Calculated properties

When a (100)-oriented GeTeS surface (space group P2_1/c, No. 14) is calculated with r2SCAN+rVV10, the ionization potential is 5.48 eV.